At the r2SCAN+rVV10 level, a reorganized amorphous InGaZnO$_{4}$ surface with OH termination after HCl adsorption to a coverage of 6.9 nm⁻² (1.16 nm² cell) (remark: a rebuilt layer, which a real surface needn't reach; from a provisional projection; one patch of a glass that a learned potential made) shows a mean ICOHP of the intact Ga–O back bonds before modification, for surface Ga bonded to 1 Cl of the added atoms of -6.37 eV and a final-state average ICOHP of the unbroken back bonds to O of surface Ga atoms having 1 added Cl neighbors of -5.69 eV. At the rev-vdW-DF2//r2SCAN+rVV10 level, the reaction [C5H9O2]* + HfCl4 → Cl* + [C5H9O2]HfCl3 at a full inhibitor layer of pivalic acid (bound by tBuCOOH + NH2* → C5H9O2* + NH3; 3.4 per nm²), less one molecule per cell, on a-Si$_{3}$N$_{4}$ with 4.3 NH$_{2}$/nm² and 4.3 NH/nm² (1.16 nm² cell) (remark: not checked against measurements; its edge-sharing tetrahedra may be unusually reactive; one patch of a glass that a learned potential made; the slab has a lower form) shows a ΔE$_{r}$ for forming the adsorbed products from the non-interacting reactants of -0.38 eV and an overall reaction energy, separated reactants to separated products of 0.10 eV.